DFT results

With r2SCAN, we obtain for Cu2Co2Hf3Sb4 (Cmm2) a calculated Eg^dir of 0.41 eV.
With HSE06, we obtain for Ba4GeAs4 (P-43n) a calculated Eg^dir of 1.47 eV, a ρ_calc of 5.02 g/cm3 and a formation energy with respect to competing phases of -16 meV atom⁻¹. Experimentally, Ba4GeAs4 (P-43n) has a density of 5.04 g/cm³ (single crystal, measured density).
With HSE06, we obtain for TaLaO4 (Pna2_1) a calculated Eg^dir of 4.91 eV.
Calculations on Zn10Si9As14P2Te4 (C2) with r²SCANh yield a calculated Eg^dir of 1.95 eV, a calculated SOC-corrected band gap of 1.78 eV, a ρ_calc of 4.82 g/cm3 and a formation energy with respect to competing phases of 34 meV atom⁻¹.
Calculations on CrKr2F10 (R-3m) with HSE06 yield a calculated Eg^dir of 2.54 eV and a calculated SOC-corrected band gap of 2.47 eV.
Calculations on CaLiBr3Cl2 (Ima2) with HSEsol yield a calculated Eg^dir of 2.77 eV, a calculated SOC-corrected band gap of 2.73 eV, a ρ_calc of 3.02 g/cm3 and a formation energy with respect to competing phases of 57 meV atom⁻¹.
Calculations on Bi3CaGe3As5O24 (P3) with HSE06 yield a calculated Eg^dir of 4.09 eV.
Calculations on OF7P (C2/m) with HSE06 yield a calculated Eg^dir of 6.11 eV.
Calculations on BaGeO3 (P6_3cm) with HSE06 yield a calculated Eg^dir of 5.62 eV.
With HSE06, we obtain for SrBa4O5 (I4/m) a calculated Eg^dir of 3.47 eV, a ρ_calc of 5.85 g/cm3 and a formation energy with respect to competing phases of 14 meV atom⁻¹.
Calculations on Ge9Si (I-4m2) with HSE06 yield a calculated Eg^dir of 0.95 eV.
Calculations on GaAcN2 (P2_12_12_1) with HSE06 yield a calculated Eg^dir of 3.07 eV.
With HSE06, we obtain for SnSrN2 (R-3m) a calculated Eg^dir of 2.24 eV.
Calculations on BaIn2As2 (P63/mmc) with HSE06+D3 yield a calculated Eg^dir of 0.29 eV, a ρ_calc of 5.98 g/cm3 and a formation energy with respect to competing phases of 10 meV atom⁻¹.
Calculations on NOF6B (C2) with HSE06 yield a calculated Eg^dir of 4.13 eV.
With HSE06, we obtain for Ga2Ir3Ta2HfLi3Si (Imm2) a calculated Eg^dir of 2.23 eV and a ρ_calc of 12.61 g/cm3.